## Ge2 Ir1 Pd3 Si2 (Pm, #6), Ge-site As (site 2 of 2), 25% As-doped
optB88-vdW results
mean density of states in a window of roughly ±0.4 eV centred on EF: 0.291 states/eV per atom

## Al2 Fe5 (R-3m, #166), neutral vacant Al site, supercell of 28 atoms
r²SCAN results
mean density of states in a window of roughly ±0.4 eV centred on EF: 0.514 states/eV per atom
spin polarization P close to the Fermi level: -27.58 %
total spin moment ms of the cell: 49.69 μ_B
largest local spin magnetic moment μ_spin: 2.873 μ_B

## As6 Ca3 Hf2 Zr1 (C2/m, #12)
LAK results
mean density of states in a window of roughly ±0.4 eV centred on EF: 0.109 states/eV per atom

## Bi1 Cu6 O8 (Fm-3m, #225), neutral native O interstitial, supercell of 30 atoms
r2SCAN+D3(BJ) results
mean density of states in a window of roughly ±0.4 eV centred on EF: 0.587 states/eV per atom